CoCu3 (Pm-3m), (111) surface, 4.1 Å film
functional: revPBE
density of states within about 0.2 eV of the Fermi level: 1.030 states/eV per atom
spin polarisation near the Fermi level: -73.29 %
largest spin moment on one atom: 1.576 μB

orthorhombic WNb (Cmmm), (010) surface plane, 18.2 Å film
functional: WC
density of states within about 0.2 eV of the Fermi level: 0.763 states/eV per atom

cubic Ta<sub>2</sub>NbIr (Fm-3m)
functional: LDA
density of states within about 0.2 eV of the Fermi level: 0.463 states/eV per atom
mean Fermi velocity: 3.588 10⁵ m/s

trigonal Co<sub>2</sub>NiSi<sub>6</sub> (P-3m1)
functional: r²SCAN
density of states within about 0.2 eV of the Fermi level: 0.213 states/eV per atom

Zr3CN2 (I4/mmm), (001) surface, 13.8 Å film
functional: PBE
density of states within about 0.2 eV of the Fermi level: 0.266 states/eV per atom

alpha′-CoFe
functional: r²SCAN
density of states within about 0.2 eV of the Fermi level: 0.352 states/eV per atom
mean Fermi velocity: 5.857 10⁵ m/s
spin polarisation near the Fermi level: -20.25 %
largest spin moment on one atom: 3.063 μB
expt.: ordered moment 2.8 μB (for Fe, ordered alloy, approximate, neutron diffraction and magnetization)

orthorhombic Si<sub>2</sub>CGe (Pmn2<sub>1</sub>)
functional: PBE
density of states within about 0.2 eV of the Fermi level: 0.132 states/eV per atom

CoNiB2 (Amm2), (010) surface, 5.7 Å film
functional: PBEsol
density of states within about 0.2 eV of the Fermi level: 0.668 states/eV per atom

MoIr (R-3m)
functional: revPBE
density of states within about 0.2 eV of the Fermi level: 0.795 states/eV per atom
mean Fermi velocity: 6.372 10⁵ m/s

Nb<sub>3</sub>Au<sub>2</sub>, (001)-oriented slab, about 8 Å thick, with Cd for the outermost Au
functional: PBEsol
density of states within about 0.2 eV of the Fermi level: 0.914 states/eV per atom

GaPb2Sn2 (P2/c), (100) surface, 6.1 Å film
functional: PBEsol
remark: doubtful
density of states within about 0.2 eV of the Fermi level: 0.326 states/eV per atom

trigonal HfZrNbN<sub>3</sub> (P3m1), (11-20) surface plane, 6.3 Å film
functional: r²SCAN
density of states within about 0.2 eV of the Fermi level: 0.378 states/eV per atom

orthorhombic NiGe, (001) surface plane, 8.5 Å film
functional: LDA
remark: doubtful
density of states within about 0.2 eV of the Fermi level: 0.480 states/eV per atom

tetragonal MgIn (P4/mmm), (110) surface plane, 4.6 Å film
functional: LDA
remark: doubtful: the k-mesh, or the interpolation on it, may be too coarse
density of states within about 0.2 eV of the Fermi level: 0.499 states/eV per atom

tetragonal RuPd<sub>2</sub>NiGe<sub>2</sub> (P-4m2), (001) surface plane, 19.2 Å film
functional: PBEsol
density of states within about 0.2 eV of the Fermi level: 0.853 states/eV per atom

tetragonal Hf<sub>2</sub>Au (I4/mmm), (001) surface plane, 17.3 Å film
functional: LDA
density of states within about 0.2 eV of the Fermi level: 1.067 states/eV per atom

hexagonal TaInSe<sub>2</sub> (P-6m2)
functional: PBEsol
density of states within about 0.2 eV of the Fermi level: 0.380 states/eV per atom

CaMgSi, (010)-oriented slab, about 9 Å thick, with Pb for the outermost Mg
functional: PBE
density of states within about 0.2 eV of the Fermi level: 0.202 states/eV per atom

orthorhombic MnFeNi<sub>2</sub> (Pmmm), (110) surface plane, 4.2 Å film
functional: optB88-vdW
density of states within about 0.2 eV of the Fermi level: 0.932 states/eV per atom
spin polarisation near the Fermi level: -64.31 %
largest spin moment on one atom: 3.874 μB

Ti, (10-10)-oriented slab, about 13 Å thick, with Nb for the outermost Ti
functional: r²SCAN
density of states within about 0.2 eV of the Fermi level: 1.281 states/eV per atom

monoclinic WIrO<sub>4</sub> (P2<sub>1</sub>/c), (001) surface plane, 5.2 Å film
functional: PBE
density of states within about 0.2 eV of the Fermi level: 0.576 states/eV per atom

C14 Laves phase YRe<sub>2</sub>, (10-10) surface plane, 9.4 Å film
functional: r²SCAN
density of states within about 0.2 eV of the Fermi level: 0.581 states/eV per atom

rhombohedral NiAgAl<sub>2</sub> (R-3m), (11-20) surface plane, 4.2 Å film
functional: WC
density of states within about 0.2 eV of the Fermi level: 0.713 states/eV per atom

ε-FeSi-type NiSi, (001) surface plane, 11.2 Å film
functional: LDA
density of states within about 0.2 eV of the Fermi level: 0.345 states/eV per atom

orthorhombic PdNiGe<sub>2</sub> (Pmn2<sub>1</sub>), (100) surface plane, 7.0 Å film
functional: r2SCAN+rVV10
density of states within about 0.2 eV of the Fermi level: 0.452 states/eV per atom

orthorhombic WCoSi (Pnma), (100) surface plane, 9.0 Å film
functional: PW91
density of states within about 0.2 eV of the Fermi level: 0.931 states/eV per atom

MnTiAsSb (P3m1), (11-20) surface, 5.6 Å film
functional: PBE
density of states within about 0.2 eV of the Fermi level: 0.725 states/eV per atom
spin polarisation near the Fermi level: 22.91 %
largest spin moment on one atom: 3.408 μB

tetragonal ZnIn<sub>2</sub> (I4/mcm), (101) surface plane, 10.9 Å film
functional: PBEsol
density of states within about 0.2 eV of the Fermi level: 0.495 states/eV per atom

monoclinic SnMoS<sub>2</sub>Se<sub>2</sub> (Pm), two-dimensional (2D) nanosheet, 2 layers
functional: PBEsol
density of states within about 0.2 eV of the Fermi level: 0.362 states/eV per atom

hexagonal Au<sub>2</sub>AgSn (P-6m2), (11-20) surface plane, 4.2 Å film
functional: LDA
density of states within about 0.2 eV of the Fermi level: 0.471 states/eV per atom

GeSi4C (P3m1), (11-20) surface, 7.2 Å film
functional: PBEsol
density of states within about 0.2 eV of the Fermi level: 0.241 states/eV per atom

Ti2GaAl (Pmmm), (110) surface, 9.3 Å film
functional: LDA
density of states within about 0.2 eV of the Fermi level: 1.157 states/eV per atom